DFT results

compound	symmetry	method	remark	formation energy [eV/atom]
V3As2	No. 83	DFT (r2SCAN)	doubtful	-0.60
AlCoIrMn	No. 129	DFT (r2SCAN)	-	-0.55